Calculated properties

Task: estimate the HSE06 on r²SCAN+rVV10 geometries result for a WSSe monolayer stacked on a MoSe2 monolayer in the AbA CaC configuration with its Se-W-S planes running upward (stacking written from the bottom layer up, anion sites capitalized, lattice mismatch fully accommodated by strain) (remark: not checked against measurements).
Answer: zone-center VBM energy with the top-side vacuum level set to zero -6.060 eV, proportion of the valence-band-edge state localised in layer 1 from the bottom 16 %, proportion of the valence-band-edge state localised in layer 2 from the bottom 84 %, CB edge position (0.55 of the way from the zone centre to K) vs. top vacuum level -4.309 eV, wavefunction weight on layer 1 from the bottom at the conduction band edge Ec 83 % and wavefunction weight on layer 2 from the bottom at the conduction band edge Ec 17 %

Task: estimate the r²SCAN+rVV10 result for a 3-layer stack of H-MoTe2 in AbA BcB CaC stacking (sites labeled bottom to top, uppercase for anions and lowercase for cations) (remark: not checked against measurements).
Answer: zone-center VBM energy with the top-side vacuum level set to zero -5.068 eV, proportion of the valence-band-edge state localised in layer 1 from the bottom 13 %, proportion of the valence-band-edge state localised in layer 2 from the bottom 58 %, proportion of the valence-band-edge state localised in layer 3 from the bottom 29 %, conduction band minimum at K relative to the top vacuum level -3.994 eV and wavefunction weight on layer 1 from the bottom at the conduction band edge Ec 100 %

Task: estimate the PBEsol with spin-orbit coupling result for single-layer In2S3 with an α-In2Se3-type structure (with -2% biaxial strain applied, after relaxing an initially polar structure, 4-fold metal sites below 6-fold metal sites) (remark: not checked against measurements; another form is lower than the polar one).
Answer: zone-center VBM energy with the top-side vacuum level set to zero -6.895 eV and zone-center conduction-band minimum (CBM) measured from the upper-surface vacuum level -5.693 eV

Task: estimate the optB86b-vdW result for a 5-layer stack of MoS2 in AbA BcB CbC BcB AbA stacking (sites lettered from the bottom, anions in capitals) (remark: not checked against measurements).
Answer: E_VBM − E_vac (top side) -5.463 eV and CBM energy referenced to the top-surface vacuum level -4.486 eV

Task: estimate the DFT-LDA result for 3R-stacked bilayer MoSe2 (AbA BcB) (layers pressed together at 2 GPa, registry given from bottom to top, anions as capital letters) (remark: not checked against measurements).
Answer: E_VBM − E_vac (top side) -5.160 eV and CBM energy referenced to the top-surface vacuum level -4.248 eV

Task: estimate the rev-vdW-DF2 with spin-orbit coupling result for a 5-layer stack of WS2 in AbA BcB CaC AbA CaC stacking (sites lettered from the bottom, anions in capitals) (remark: not checked against measurements).
Answer: zone-center VBM energy with the top-side vacuum level set to zero -5.342 eV, proportion of the valence-band-edge state localised in layer 1 from the bottom 1 %, proportion of the valence-band-edge state localised in layer 2 from the bottom 11 %, proportion of the valence-band-edge state localised in layer 3 from the bottom 35 %, proportion of the valence-band-edge state localised in layer 4 from the bottom 42 % and proportion of the valence-band-edge state localised in layer 5 from the bottom 10 %

Q: What does HSE06 on r²SCAN+rVV10 geometries give for a 5-layer stack of WSe2 in AbA BcB CaC AcA CbC stacking (sites labeled bottom to top, uppercase for anions and lowercase for cations) (remark: not checked against measurements)?
A: The zone-center VBM energy with the top-side vacuum level set to zero is -5.295 eV, the proportion of the valence-band-edge state localised in layer 1 from the bottom is 2 %, the proportion of the valence-band-edge state localised in layer 2 from the bottom is 16 %, the proportion of the valence-band-edge state localised in layer 3 from the bottom is 37 %, the proportion of the valence-band-edge state localised in layer 4 from the bottom is 35 % and the proportion of the valence-band-edge state localised in layer 5 from the bottom is 10 %.

Q: What does rev-vdW-DF2 give for a 3-layer stack of MoSi2N4 in AbBcBbA BcCaCcB CbBaBbC stacking (sites labeled bottom to top, uppercase for anions and lowercase for cations) (remark: not checked against measurements)?
A: The E_VBM − E_vac (top side) is -5.429 eV and the CBM energy referenced to the top-surface vacuum level is -3.831 eV.